Calculated properties

formula  space group  case  theory  remark  result  experimental value
Hf4Co7Si6  Im-3m  Co-site Au (6-fold site), on 1 of 14 sublattice sites  SevenNet-l3i5 (machine-learned potential)  -  ΔE_sub 0.63 eV  -
Zr2Ni2Sb  -  (100) film, about 10 Å thick (on the ordered crystal's own axes)  DFT-r2SCAN  -  electron work function 3.53 eV  -
CaSb (11-20) surface  R3m  7.2 Å thin film  r²SCAN+SOC  doubtful: it includes the strain energy of another functional's geometry  specific surface energy 0.77 J/m²  -
tellurium(IV) oxide  Pmc21  -  RS-DDH  -  50th-percentile optical transition energy 8.075 eV  -
Cs2AgF5  P4/mmm  -  DFT-PBEsol  -  heat of formation -1.99 eV per atom  -
Ba5AgZn4  P4/mmm  -  HSEsol  -  computed energy band gap 0.00 eV  -
Ca2Pd2Bi  P4/mbm  (100) surface, 3.9 Å film  DFT-r2SCAN  -  computed energy band gap 0.00 eV  -
K5LiAs2  R-3m  -  WC  doubtful  orientationally averaged effective hole mass (harmonic average) 2.032 m0  -
TaTi2SiC4  P3m1  -  HSE12s  -  DOS within ~0.4 eV of EF 0.184 states/eV per atom  -
Y5Ir2Sb  I4/mcm  -  vdW-DF-cx  doubtful: it includes the strain energy of another functional's geometry  heat of formation -0.84 eV per atom  -
cubic perovskite barium zirconium oxide  -  Zr-site Li, on 1 of 8 sublattice sites  HISS  -  computed width of the largest electronic gap close to EF 3.558 eV; computed HOMO-LUMO energy gap ΔEHL 0.060 eV; largest local magnetic moment (spin contribution) 0.485 Bohr magnetons  undoped BaZrO3 (cubic perovskite, Pm-3m): band gap 5.3 eV
Ag2GaBSe4  I-4  -  DD-RSH-CAM  -  computed width of the largest electronic gap close to EF 2.101 eV; computed HOMO-LUMO energy gap ΔEHL 2.101 eV  -
Ca2Mg2Cu  R-3m  -  SevenNet-0 (machine-learned potential)  -  heat of formation -0.08 eV per atom  -
Ca2Pd3AgSb4  P-4m2  neutral Ca vacancy, 30-site supercell  DFT-r2SCAN  -  average displacement of first-nearest-neighbor atoms away from the defect site 0.000 Å; max. displacement of host atoms 0.120 Å  -
V9Te8  P1  vanadium-site Nb (site 1 of 9), on 1 of 18 sublattice sites  DFT-r2SCAN  -  DOS within ~0.4 eV of EF 0.603 states/eV per atom  -
Ni4SnSiO8  F-43m  -  DFT-HSE06  -  magnetic moment per atom 0.57 μB per atom  -